Computed values

We ran harmonic transition-state theory on optB88-vdW//rev-vdW-DF2 on the conversion of adsorbed 1,3-cyclohexadiene into cyclo[CH2CHCHCHCHCH]* and H* on Mo(110) precovered with 2.7 CH2CHCH2/nm² (1.12 nm² cell, chd: 1,3-cyclohexadiene) (remark: the same calculation in rev-vdW-DF2 missed its lab check on clean surfaces' barriers; the layer rearranges into a higher form than its reference, and a lower one may exist; may be too fast, as any rise to the separated fragments isn't counted) and found that its log10 of the forward rate constant in s⁻¹ (200 °C) is 11.4, its log10 of the forward rate constant in s⁻¹ (300 °C) is 11.7 and its log10 of the forward rate constant in s⁻¹ (400 °C) is 11.9.

We ran harmonic transition-state theory on rev-vdW-DF2 on bond cleavage in CH3CH2I* yielding C2H5* and I* on the (111) facet of Ir after preadsorption of 1.9 C5H4Et per nm² (1.61 nm² surface supercell) (remark: this method missed its lab check on clean surfaces' barriers; further bonds break past the saddle) and found that its log10 of the forward rate constant in s⁻¹ (200 °C) is 10.0, its log10 of the forward rate constant in s⁻¹ (300 °C) is 10.5, its log10 of the forward rate constant in s⁻¹ (400 °C) is 10.9 and its log10 of the backward rate constant in s⁻¹ (300 °C, per site at unit coverages) is -0.4.

We ran harmonic transition-state theory on rev-vdW-DF2 on the reaction Ru(CH2CHCHCH2)(PhEt)* + O* → Ru(CH2CHCHCH)(PhEt)* + OH* on Ru(0001) (PhEt: ethylbenzene) (remark: this method missed its lab check on barriers; a bond is so stretched that an adsorbate may be little more than its pieces; the barrier may be far too high, as the path may not begin at the reactant's lowest pose) and found that its log10 of the forward rate constant in s⁻¹ (200 °C, per site at unit coverages) is -3.7, its log10 of the forward rate constant in s⁻¹ (300 °C, per site at unit coverages) is -1.0 and its log10 of the forward rate constant in s⁻¹ (400 °C, per site at unit coverages) is 1.0.